[SOGGA11] Al6 Cu1 Ni3 Pt6 [I4mm, No. 107] (remark: doubtful: it includes the strain energy of another functional's geometry): energy relative to the composition-weighted average of Pt3Cu2Al3 and Pt3Ni2Al3 in their P4mm forms = -14.50 meV/atom